Formula, Space group, System, Functional, V/N [Å3/atom]
Ru3VZr2Si3, Amm2, -, GGA-PBEsol, 14.8
VNbTaN3, Pm, "biaxial ε∥ = +2.4%, (100) plane", MACE-MPA-0 (machine-learned potential), 10.6